{"compound": "α-Al2O3", "space_group": "R-3c", "system": "Ga on Al's site next to interstitial Cu, charge 0, spin 1/2, about C3 symmetry, nucleus: Al with 6 O at 1.84 to 1.99 Å, 3.35 Å from the atom with the most spin, mean of 3 alike", "method": "r2SCAN on HSE06 geometries", "remark": "this charge is never the stable one; the sign means little, as η is near 1", "e²qQ/h of ²⁷Al [MHz]": -2.47}
{"compound": "aluminum nitride", "system": "Y_Al-Nᵢ pair, charge 0, spin 1/2, about Cs symmetry, nucleus: Al with 5 N at 1.88 to 1.91 Å, 1.9 Å from the atom with the most spin", "method": "r2SCAN on HSE06 geometries", "e²qQ/h of ²⁷Al [MHz]": 7.26, "∫(ρ↑ − ρ↓) dV over the atom's Voronoi cell [electrons]": -0.005}